First-principles data

[r2SCAN ΔSCF on r2SCAN+rVV10 geometries] bare (0001)-oriented ruthenium surface, surface Ru atom (bonded to H and 9 Ru; level with the adsorbate-free surface's top heavy atom; one of 2 alike) beside reacted PhSH (split into C6H5S (on Ru) and H (on Ru)), at a coverage of 0.99/nm² (remark: its lab check passed, but had no case like this; other products may be lower): Ru 3d5/2 binding energy (referenced to the Fermi level, calibrated to one measured line) = 279.57 eV, ruthenium 3d5/2 core-electron binding energy shift (ΔCEBE) from the same level in the substrate = -0.42 eV, initial-state part of BE(Ru 3d5/2) − BE(substrate Ru 3d5/2) = -0.33 eV, final-state (screening) contribution to the Ru 3d5/2 binding energy shift from the substrate line = -0.09 eV